Calculated properties

Compound & Space group & System & Functional & Remark & Result \\
\hline
gaseous Ta(O)Me2⁺ & - & cation of: dimethyloxotantalum & ωB97M-V//ωB97X-D3(BJ) & - & ground-state spin multiplicity 1 \\
MoO$_2$Cl$_2$(ads) on a-HfO$_2$, OH site density 6.7 /nm² & - & adsorbed as the whole molecule, 0.84 per square nanometre & HSE06-D3//r²SCAN+rVV10 & not checked against measurements; one small patch, and a learned potential made the glass & adsorption energy (negative if bound) -1.88 eV \\
α-Al$_2$O$_3$ & R$\bar{3}$c & Al-site Mn & r²SCAN with HSE06 band edges & less sure for a partly filled d or f shell; the host's gap may be too narrow; this method missed its lab check & transition level above valence band (+1/0) 3.29 eV; transition level below conduction band (+1/0) 4.82 eV; transition level above valence band (0/-1) 4.26 eV; transition level below conduction band (0/-1) 3.85 eV \\
hydrogen at the Σ13 (431)[$\bar{1}$11] symmetric tilt boundary of face-centered cubic Cu & - & A = 0.98 nm² per solute & r²SCAN & only its sign was checked against measurements & Rice-Wang change in the work of separation per solute atom (negative if embrittling) (solute at its most stable site on either fracture surface) -0.59 eV; change in the work of separation per area (solute at its most stable site on either fracture surface) -0.10 J/m² \\
ZnTe & - & Te-site S & HSE06 & - & only stable charge 0.00 e \\
CH$_3$CHCH$_3$/CoSi(100) with mixed Co/Si termination & - & - & RPBE//rev-vdW-DF2 & the same calculation in rev-vdW-DF2 missed its lab check & formation energy (against CH4(g) and H2(g)) 2.38 eV \\
t-Hf$_{0.5}$Zr$_{0.5}$O$_2$:La (P42/nmc) with 6.25% La on the cation sublattice and 1.56% charge-compensating V_O on the O sublattice & - & polar-phase (001) in-plane lattice, ε$_∥$ = -1%, this phase in its lowest-energy epitaxial orientation, single quasirandom Hf$_{15}$Zr$_{15}$La$_2$O$_{63}$ supercell & r²SCAN+rVV10 & the tetragonal cell is distorted, and is tetragonal only on average & effective coordination number of La 7.1; mean bond length of La 2.413 Å; effective coordination number of Hf 6.4; mean bond length of Hf 2.119 Å; effective coordination number of Zr 6.7; mean bond length of Zr 2.149 Å \\
the gas-phase dissociation GaMe2(OCH2CF3)⁺ → GaMe2⁺ + OCH2CF3 & - & - & ωB97M-V//ωB97X-D3(BJ) & not checked against measurements & dissociation energy at 0 K 1.09 eV \\
SiF$_3$I(a) → SiF$_3$(a) + I(a) on the Si-terminated (111) face of NiSi$_2$ & - & - & rev-vdW-DF2 & this method missed its lab check & activation barrier from the adsorbed reactant 0.35 eV; energy of the transition state relative to the gas-phase reactant 0.02 eV \\
Ru(cyclo-CH$_2$CHCHCHCHCH)* → Ru* + cyclo-CH$_2$CHCHCHCHCH* on Ru(10$\bar{1}$1) & - & - & harmonic transition-state theory on optB88-vdW//rev-vdW-DF2 & the same calculation in rev-vdW-DF2 missed its lab check on barriers; the barrier may be too low, as DFT didn't follow the whole path & log10 of the forward rate constant in s⁻¹ (200 °C) 6.7; log10 of the forward rate constant in s⁻¹ (300 °C) 7.8; log10 of the forward rate constant in s⁻¹ (400 °C) 8.6; log10 of the backward rate constant in s⁻¹ (300 °C, per site at unit coverages) 5.5 \\
polar orthorhombic (Pca21) Hf$_{0.5}$Zr$_{0.5}$O$_2$ with Y on 6.25% of the cation sites and F on 3.12% of the anion sites & - & zero stress, one Hf$_{15}$Zr$_{15}$Y$_2$O$_{62}$F$_2$ SQS supercell, coherent switching, oxygen moving across the cation planes, Pbcm pathway & PBEsol & not checked against measurements & switching barrier 145.5 meV per formula unit; energy of the reversed state relative to the start, with the dopants left in place 0.9 meV per formula unit; spontaneous polarization (half the charge switched along c) 65.0 μC/cm² \\
Cl/Si(001)-(2×1) & - & reaction GeH2(g) + Cl* → GeH2Cl* (insertion in a surface bond) at a surface Si atom, periodic surface cell, 2.36 nm² & transition-state theory on RPBE//r²SCAN+rVV10 & not checked against measurements & log10 of the rate of crossing the barrier in s⁻¹ (from the gas at 1 Torr, per free site, 400 °C) -1.8; log10 of the rate of crossing the barrier in s⁻¹ (from the gas at 1 Torr, per free site, 600 °C) -1.0; log10 of the rate of crossing the barrier in s⁻¹ (from the gas at 1 Torr, per free site, 800 °C) -0.4; log10 of the rate of crossing the barrier in s⁻¹ (from the gas at 1 Torr, per free site, 1000 °C) 0.0 \\
densified a-SiO$_2$ & - & one triplet O2 molecule, at one cell's bottleneck, in a ring of 10 Si and 10 O atoms, centred 1.98 Å from the nearest atom of the undisturbed glass, closest contact O to O 2.37 Å, at the transition state & r²SCAN+rVV10 & the glass is a bond-switching model; the search can miss sites where the gas takes an electron or reacts & Bader charge of the molecule -0.07 e; share of the free molecule's spin that stays on it 0.97; bond length in the molecule 1.228 Å; largest displacement of an atom of the glass 0.55 Å; strain energy of the glass 0.82 eV \\
formation of CH$_3$CC* and H* from CH$_3$CCH* on the Mo/N-terminated β-Mo$_2$N(001) slab & - & - & optB88-vdW//rev-vdW-DF2 & not checked against measurements & reaction energy (each species adsorbed separately) -0.03 eV \\
N_O defect in a-In-Ga-O (In/Ga = 1/1) & - & threefold O site in the pristine host, with Ga at 1.83 Å and In at 2.09 and 2.10 Å & HISS & a learned potential made the glass; not checked against measurements, and a related check on crystals missed; one site in one model & reaction energy of filling the O vacancy (negative if favourable) (from ½N2, charge 0 when empty and -1 when filled, Fermi level at the conduction band minimum) -0.34 eV; reaction energy of filling the O vacancy (negative if favourable) (from ½N2, charge +2 when empty and -1 when filled, Fermi level at the conduction band minimum) -0.39 eV \\
cleavage of free SnH$_3$(NCO)⁺ into SnH$_2$(NCO) and H with the charge retained on the H fragment & - & - & ωB97M-V//ωB97X-D3(BJ) & not checked against measurements & dissociation energy at 0 K 6.52 eV \\